formula  space group  case  method  remark  magnetic moment [μ_B/atom]
SrCo₂As₂ (strontium cobalt arsenide)  No. 139  (101) facet, 3.7 Å film  DFT (LDA)  -  0.30
Fe₃Co₂Al intermetallic  No. 123  -  DFT (r2SCAN)  -  1.88
RuFe₂Ni intermetallic  No. 123  -  LDA (VWN)  -  1.55
CrMn₂Se₃ (chromium manganese selenide)  No. 71  -  DFT-PBEsol  -  2.12
CoFe intermetallic  No. 11  (010) facet, 16.0 Å film  DFT-PBEsol  -  2.23
ClCs₂PTi  No. 187  -  hybrid DFT (HSE06)  -  0.37
LiFeF₄ (lithium iron fluoride)  No. 65  -  DFT-PBEsol  not the ground state  0.83
CuSn₃O₄ (copper tin oxide)  No. 107  free-standing 2D crystal, 1 layer  DFT (LDA)  -  0.00
RuCo intermetallic  No. 10  -  DFT-PBE  doubtful  0.41
Fe7NiB4  Amm2  -  DFT (r2SCAN)  -  1.35
hexagonal close-packed nickel  -  (112̄0) facet, 5.0 Å film  DFT-PBE  -  0.70
FeMnP₂S₆  No. 5  free-standing 2D crystal, 1 layer  rev-vdW-DF2  -  0.81